Ru(C2H5)(ads) → Ru(C2H4)(ads) + H(ads) on the Ru(0001) surface | r²SCAN+rVV10//rev-vdW-DF2 (remark: this method puts whole depositions too far uphill) | reaction energy with each species adsorbed separately: -0.48 eV
the reaction Al(CH3)2Cl2* + Ir(CO)3* → Ir(CH3)(CO)3* + Al(CH3)Cl2* on Al/Ir-terminated IrAl(110) | r²SCAN+rVV10//rev-vdW-DF2 (remark: this method puts whole depositions too far uphill) | reaction energy with each species adsorbed separately: -0.61 eV
bare cobalt(0001), reaction Ti(NMe2)4 → C8H23N4Ti* + H* (by C-H scission; Ti(NMe2)4 = tetrakis(dimethylamido)titanium), A = 0.84 nm² per cell | RPBE//r²SCAN+rVV10 (remark: not checked against measurements) | reaction energy from the separated reactants to the adsorbed products: 1.43 eV
H-capped silicon (100)-(2×1) surface, one H on each atom of the dimers, reaction Si-H* + MoO2Br2 → Si-Br* + MoHO2Br, A = 1.18 nm² per cell | optB88-vdW//r²SCAN+rVV10 (remark: not checked against measurements) | reaction energy from the separated reactants to the adsorbed products: -0.07 eV | overall energy change of reaction from isolated reactants to isolated products: 0.49 eV | E_des of the gaseous product: 0.55 eV
reaction Al(dmap)(CH3)* → Al(CH3)* + dmap* on Cu(111), dmap: 1-dimethylamino-2-propoxide | optB88-vdW//rev-vdW-DF2 (remark: this method puts whole depositions too far uphill) | reaction energy with each species adsorbed separately: 1.11 eV
low-cristobalite SiO2(101) carrying 4.9 single silanol (≡Si–OH) sites per nm², etch step (*O)3HfF + HF(g) + H2O(g) → (*O)2HfF2···*OH + H2O(g) (HF adding across the Hf-O back bond, with H2O as the proton's relay; Hf in place of the reacting Si atom), simulation cell of 1.63 nm² | RPBE//r²SCAN+rVV10 (remark: not checked against measurements) | relative energy of the separated products (separated reactants = 0): -0.52 eV | E(separated products) − E(separated reactants) at the best site found: -0.91 eV | relative energy of the adsorbed product state (separated reactants = 0): -1.02 eV
reaction SiCl* → Cl* + Si* on Ni/Si-terminated NiSi(010) (axes b < a < c) | r²SCAN+rVV10//rev-vdW-DF2 (remark: not checked against measurements) | reaction energy with each species adsorbed separately: -0.08 eV
dissociation of Al(CH3CH(CH2)CH3)Br* into AlBr* and CH3CH(CH2)CH3* on Al-terminated γ-TiAl(110) | optB88-vdW//rev-vdW-DF2 (remark: this method puts whole depositions too far uphill) | reaction energy with each species adsorbed separately: 0.37 eV
the reaction AlH3I* → AlH3* + I* on Al-terminated θ-CuAl2(001) | RPBE//rev-vdW-DF2 (remark: this method puts whole depositions too far uphill) | reaction energy with each species adsorbed separately: 0.11 eV
surface reaction Ta(NH3)Br2(a) → Ta(NH2)Br2(a) + H(a) on the N termination of ε-TaN(10-11) | optB88-vdW//rev-vdW-DF2 (remark: this method puts whole depositions too far uphill) | reaction energy with each species adsorbed separately: -1.37 eV
reaction MoH2(EtCp)2* + H* → MoH(EtCp)2* + H2* on Mo(110) | r²SCAN+rVV10//rev-vdW-DF2 (remark: this method puts whole depositions too far uphill) | reaction energy with each species adsorbed separately: 0.85 eV
the reaction SiH* → H* + Si* on Si-terminated Mo5Si3(110) | r²SCAN+rVV10//rev-vdW-DF2 (remark: not checked against measurements) | reaction energy with each species adsorbed separately: 0.00 eV